Calculated properties

Formula	Symmetry	System	Functional	Remark	Result
NiSrSi2	#63	-	SevenNet-l3i5 (machine-learned potential)	-	E_form -0.51 eV atom⁻¹
CoPtPdNi5	P4/mmm	-	PET-OMat-S (machine-learned potential)	-	K0 199 GPa
Mo2CrTaN4	P-3m1	-	GGA-PBEsol	without LO-TO splitting	maximum zone-center phonon frequency (no LO-TO splitting) 613 cm^-1
CH3N3O2Se	#2	-0.8% biaxial strain in the (010) plane	rVV10	-	mean atomic volume 11.7 Å3/atom
C8H20AsLiO4	C2/c	at 6 GPa	rVV10	-	mean atomic volume 7.0 Å3/atom
rhombohedral NbKO3	#160	-	WC	-	theoretical smallest direct gap 3.434 eV
CuPdAsO	#129	+0.75% biaxial strain in the (001) plane	r²SCAN	-	length of lattice vector a 3.947 Å; c 8.528 Å; density 6.522 g/cc; average nearest-neighbor distance 2.231 Å; smallest first-neighbour distance of oxygen 1.992 Å; maximum first-shell bond length around oxygen 1.992 Å
B19 IrMo	-	-	PET-OMAD-S (machine-learned potential)	-	E_form -0.33 eV atom⁻¹